First-principles data

## lanthanum iridium rhodium antimonide (LaIrRhSb₂) (space group P4/nmm)
r2SCAN results
formation energy: -0.9 eV atom⁻¹

## GaSF (space group Pnnm), nanosheet, 2 ML
LDA results
E_vac − E_VBM: 8.7 eV

## Ca-Zn-Al compound Ca₂Zn₃Al (space group P6₃/mmc)
PBEsol results
mean atomic volume: 19 Å³ per atom

## Ta4GeSi, (101) film, about 8 Å thick, with Pb for the outermost Ge
PBEsol results
mean nearest-neighbour (NN) spacing: 2.590 Å
out-of-plane distance between the outermost atoms: 7.654 Å
distance from a substituted site to the nearest host atom in the film: 2.905 Å

## gold gallium antimonide (Au₄Ga₃Sb₃) (space group P3m1), silver at the gold position (Ag_{Au}) (site 3 of 4), sublattice concentration 1/12
AM05 results
remark: doubtful: it includes the strain energy of another functional's geometry
substitution energy: 0.6 eV

## Ta-Nb-Rh compound TaNb₁₄Rh (space group P4/mmm), neutral missing niobium atom (v_{Nb}) (site 3 of 5), 32-atom cell, chemical potentials of the pure elements
SOGGA results
remark: doubtful: it includes the strain energy of another functional's geometry
formation energy: 3.6 eV

## Ru-Pt-Cu-Al compound RuPt₄Cu₂Al (space group P4/mmm)
PBEsol+DMFT results
largest screened d-shell local moment in the paramagnetic phase: 0.688 Bohr magnetons
highest instantaneous on-site magnetic moment of the d electrons: 1.660 Bohr magnetons

## Y-Au-Ga compound YAu₂Ga₂ (space group P4/nmm)
HSE06 results
calculated band gap E_g: 0.0 eV

## Ba-Ga compound BaGa₃, (101̄1) slab, ~7 Å thick, outermost Ga replaced by Al
PBEsol results
workfunction: 3.6 eV

## neptunium boride (NpB₆) (space group P4/mmm), neutral missing neptunium atom (v_{Np}), 28-site supercell
PBEsol results
remark: doubtful: the moment doesn't fit the electron count, so bands are partly filled on this k-mesh
M_tot per cell: 4.111 Bohr magnetons
largest on-site spin moment: 3.553 Bohr magnetons

## cubic BaF₂(110) (space group Fm3̄m), 4.3 Å thick film
HSE06 results
γ_surf: 0.4 J m⁻²
measured: BaF2 (fluorite, Fm-3m): surface energy = 0.28 J/m² (controlled cleavage)

## AlOCl (space group Pca2₁), nanosheet, layer count 1
rVV10 results
remark: doubtful
orientationally averaged effective hole mass (harmonic average): 1.504 mₑ